First-principles data

[r²SCAN+rVV10] bare tungsten(110), bis(ethylcyclopentadienyl)ruthenium adsorbed on a full inhibitor layer of butylphosphonic acid (bound by BuPO3H2 → PC4H10O3* + ½ H2; 5.4 per nm²), 1.48 nm² supercell: closest approach of the molecule's H to any inhibitor C atom = 2.73 Å, height of the precursor Ru atom above the topmost heavy atom of the undisturbed layer = 2.5 Å, adsorbate net charge from Bader analysis = 0.01 e
[r²SCAN+rVV10] TiN (100), bare, bis(ethylcyclopentadienyl)ruthenium adsorbed on a full inhibitor layer of benzotriazole (bound by benzotriazole → C6H4N3* + ½ H2; 5.0 per nm²), less one molecule per cell,, 1.78 nm² supercell: closest approach of the molecule's H to any inhibitor C atom = 2.67 Å, height of the precursor Ru atom above the topmost heavy atom of the undisturbed layer = 2.9 Å, adsorbate net charge from Bader analysis = 0.00 e